Computed values

gas-phase dissociative electron attachment e⁻ + SiF2(NEtMe) → SiF2⁻ + NEtMe / ωB97M-V//ωB97X-D3(BJ) (remark: not checked against measurements) / 0 K thermochemical limit for the reaction: 1.62 eV
Zn(NH2) + H⁻ channel of DEA to gaseous ZnH(NH2) / ωB97M-V//ωB97X-D3(BJ) (remark: not checked against measurements) / 0 K thermochemical limit for the reaction: 2.76 eV
gas-phase dissociative electron attachment e⁻ + ZnMe(NEt2) → ZnMe + NEt2⁻ / ωB97M-V//ωB97X-D3(BJ) (remark: not checked against measurements) / 0 K thermochemical limit for the reaction: 2.40 eV
the gas-phase dissociative ionization e⁻ + InCl2(OEt) → InCl2 + OEt⁺ (rearranged) + 2 e⁻ / ωB97M-V//ωB97X-D3(BJ) (remark: not checked against measurements) / 0 K thermochemical limit for the reaction: 9.14 eV
gas-phase F⁺ formation via e⁻ + C2F5CH=CH2 → F⁺ + CH2CHCF2CF2 + 2e⁻, parent molecule: 3,3,4,4,4-pentafluoro-1-butene / r²SCAN-D4//ωB97X-D3(BJ) / 0 K thermochemical limit for the reaction: 22.73 eV
gas-phase dissociative electron attachment e⁻ + ZrCl2(OiPr) → ZrCl(OiPr) + Cl⁻ / PBE0-D3(BJ)//ωB97X-D3(BJ) (remark: not checked against measurements; a ground state's spin is unsure) / 0 K thermochemical limit for the reaction: 1.82 eV
gas-phase reaction e + Ga(O2CH)3 → Ga(O2CH)2 + O2CH⁺ + 2e with rearrangement of the cation / B2GP-PLYP-D3(BJ)//ωB97X-D3(BJ) (remark: not checked against measurements) / 0 K thermochemical limit for the reaction: 12.14 eV
process ReI(g) + e⁻ → Re(g) + I⁺(g) + 2e⁻ / r²SCAN-D4//ωB97X-D3(BJ) (remark: not checked against measurements; includes a large, rough spin-orbit shift; a ground state's spin is unsure) / 0 K thermochemical limit for the reaction: 12.92 eV
the gas-phase dissociative ionization e⁻ + SeHPh → SePh + H⁺ + 2 e⁻ / r²SCAN-D4//ωB97X-D3(BJ) (remark: not checked against measurements) / 0 K thermochemical limit for the reaction: 16.59 eV
gas-phase DEA reaction BBrI + e⁻ → BBr⁻ + I / PBE0-D3(BJ)//ωB97X-D3(BJ) (remark: not checked against measurements) / 0 K thermochemical limit for the reaction: 1.95 eV
the gas-phase dissociative ionization e⁻ + Ru(allyl)Br(CO)2 → Ru(allyl)Br(CO)⁺ + CO + 2 e⁻ / ωB97M-V//ωB97X-D3(BJ) (remark: not checked against measurements) / 0 K thermochemical limit for the reaction: 9.26 eV
gas-phase dissociative ionization e⁻ + GaMe(NMe3) → Ga(NMe3) + CH3⁺ + 2 e⁻ / r²SCAN-D4//ωB97X-D3(BJ) (remark: not checked against measurements) / 0 K thermochemical limit for the reaction: 12.58 eV